First-principles data

Hf$_4$NbC$_5$(110) surface in I4/mmm, no. 139, film 6.9 angstroms in thickness by rev-vdW-DF2 (remark: doubtful: it includes the strain energy of another functional's geometry) => specific surface energy 2.02 J/m2
TaHfS3Se in P3m1, neutral interstitial H, supercell size: 24 atoms by PBE+D3(BJ) => density of states N(E) averaged over approximately E$_F$ ± 0.4 eV 0.317 states/eV per atom
Si4C3Ge in I-42m by PBEsol+D3(BJ) => theoretical E$_{gap}$ (HOMO-LUMO) 0.038 eV
orthorhombic tridymite (SiO$_2$) in C222$_1$, no. 20, (110) surface plane, film 13.1 angstroms in thickness by DFT (PBEsol) => conduction band minimum below the vacuum level 4.83 eV [measured: SiO2 (amorphous): electron affinity = 0.9 eV (300 K, approximate)]
Cs3AlO3 in P21/c, P substituting for O (site 2 of 3), 1 in 12 by MACE-MPA-0 (machine-learned potential) => substitutional energy 4.90 eV
GeSiO4 in P-421m, neutral H interstitial, 24-atom cell by DFT-LDA => theoretical widest band gap in the vicinity of the Fermi level 2.939 eV, theoretical E$_{gap}$ (HOMO-LUMO) 0.000 eV
ZrTa$_2$C$_3$ in P-3m1, no. 164 by DFT (PBEsol) => density of states N(E) averaged over approximately E$_F$ ± 0.4 eV 0.292 states/eV per atom
ordered Mg$_{0.2}$Cd$_{0.4}$Zn$_{0.4}$Te in Cm, no. 8, neutral Te vacancy defect ($\mathrm{Vac_{Te}}$) (next to 1 Mg and 3 Zn), 30-atom simulation cell by PBE0 => theoretical widest band gap in the vicinity of the Fermi level 2.360 eV, theoretical E$_{gap}$ (HOMO-LUMO) 2.360 eV